First-principles data

MACE-MPA-0 (machine-learned potential) run on Sc2Cu3Al (P63/mmc), Al_Sc^0, 36-atom cell, from the pure elements finished: formation enthalpy = 0.29 eV